Calculated properties

We ran r²SCAN on the carbon-tin pair (C(As)–Sn(In)) in CuAu-type InGaAs₂ (In and Ga in alternate (001) planes (the real alloy is mostly random), charge 0, atom: Ga with 1 C at 2.07 Å and 3 As at 2.53 to 2.55 Å, 2.1 Å from the defect) and found that its ground-state q_Bader(Ga) is 0.82 e and its Bader charge difference Δq of Ga (defective minus pristine crystal) is 0.14 e. When a surface Ga atom (bonded to 5 O, and to O of the adsorbate; 1.8 Å below the adsorbate-free surface's top heavy atom) beside the adsorbed product of the step O-GaMe2* + O3 → O-GaMe(OOOMe)* (earlier: GaMe3 binds at O-H and loses Me as CH4) on OH-terminated β-Ga₂O₃(010) with 5.8 terminal and 5.8 bridging hydroxyls per nm² (coverage 0.73 per nm²) is calculated with r2SCAN on r2SCAN+rVV10 geometries (remark: the product may have lower forms), the ground-state partial charge on Ga from Bader analysis is 2.00 e and the Bader atomic charge q(Ga) in the core-hole final state, hole charge counted is 2.40 e.